[r2SCAN+rVV10] Hg6Al(BF4)As2Te2F4 in P3m1: ΔHf = -1.7 eV/atom
[r2SCAN+rVV10] Sr2MgGeTe in P63/mmc: ΔHf = -1.1 eV/atom
[r2SCAN+rVV10] CdInBr3 in Pnma: ΔHf = -0.9 eV/atom
[r2SCAN+rVV10] Bi2In3S7 in Cmc21: ΔHf = -0.5 eV/atom